Computed values

GGA-PBE predicts that β′-CuZn has a formation energy of -0.09 eV per atom. Measurements on it find a formation enthalpy of -24.1 kJ/mol (ordered).
PET-OMAD-S (machine-learned potential) gives CuPt-ordered Ga2PAs a formation energy of -0.35 eV per atom.
MACE-MPA-0 (machine-learned potential) gives 3R-NbS2 (remark: doubtful: it includes the strain energy of another functional's geometry) a formation energy of -1.02 eV per atom. Measurements on NbS2 (phase not stated) find a formation enthalpy of -356 kJ/mol (298.15 K).
PET-MAD-S 1.6 (machine-learned potential) gives the cadmium mercury sulfide CdHgS2 (R3m, no. 160) a formation energy of -0.53 eV per atom.
PBE+D3(BJ) predicts that InGa3Se2S2 (P3m1) has a formation energy of -0.59 eV per atom.
r²SCAN predicts that SnPb2Ge8Si3 (Cm) (remark: doubtful: it includes the strain energy of another functional's geometry) has a formation energy of 0.17 eV per atom.
revPBE+D3(BJ) predicts that Ge1 N8 Si4 Sn1 (Pm, no. 6) (remark: doubtful: it includes the strain energy of another functional's geometry) has a formation energy of -0.64 eV per atom.
BLYP gives the aluminum scandium oxide AlScO3 (C2/m, no. 12) (remark: doubtful: it includes the strain energy of another functional's geometry) a formation energy of -3.41 eV per atom.
GGA-PBEsol gives Ni3Ge2 (P-6m2) a formation energy of -0.31 eV per atom.
PET-OMat-S (machine-learned potential) gives CdZrNi2In intermetallic (Cmmm, no. 65) a formation energy of -0.22 eV per atom.
MACE-MPA-0 (machine-learned potential) gives Zn3TeO2 (Cmc21) a formation energy of -1.06 eV per atom.
RPBE gives NiIn2 intermetallic (I4/mcm, no. 140) (remark: doubtful: it includes the strain energy of another functional's geometry) a formation energy of -0.10 eV per atom.
AM05 gives LiCuTi4S8 (F-43m) a formation energy of -1.36 eV per atom.
LAK predicts that Hf3Sb2S3 (P-62m) (remark: doubtful: it includes the strain energy of another functional's geometry) has a formation energy of -0.99 eV per atom.
GGA-PBE predicts that In3 P2 Sb1 (C222_1, no. 20) has a formation energy of -0.16 eV per atom.
GGA-PBEsol predicts that Cd1 Mg3 S3 Se1 (R3m, no. 160) has a formation energy of -1.17 eV per atom.
vdW-DF-cx predicts that the molybdenum rhenium sulfide MoReS4 (Pm, no. 6) has a formation energy of -0.83 eV per atom.
GGA-PBE gives TiVO4 (Pc) (remark: doubtful: it includes the strain energy of another functional's geometry) a formation energy of -2.75 eV per atom.
LAK predicts that a freestanding sheet of monoclinic InSe (1-layer slab) (remark: doubtful: it includes the strain energy of another functional's geometry) has a formation energy of -0.63 eV per atom.
RPBE+D3 predicts that Ge1 Mg1 O3 (R32, no. 155) (remark: doubtful: it includes the strain energy of another functional's geometry) has a formation energy of -2.05 eV per atom. In the lab, Ge1 Mg1 O3 (phase not stated) shows a formation enthalpy of -1208.3 kJ/mol (298 K).
PET-OMat-S (machine-learned potential) predicts that MnZn3 intermetallic (P6_3/mmc, no. 194) has a formation energy of -0.03 eV per atom.
GGA-PBEsol predicts that beta-GaAlO3 (C2/m) (remark: doubtful: it includes the strain energy of another functional's geometry) has a formation energy of -2.44 eV per atom.
GGA-PBE predicts that the scandium indium nitride ScInN2 (P2/m, no. 10) (remark: doubtful: it includes the strain energy of another functional's geometry) has a formation energy of -0.74 eV per atom.
r²SCAN predicts that TiGeSi (C2/c) (remark: doubtful: it includes the strain energy of another functional's geometry) has a formation energy of -0.44 eV per atom.